DFT results

LDA (VWN) gives BN in Fmm2 (+2.4% uniaxial strain along [100], other dimensions held) a mean electron mass of 0.48 electron masses.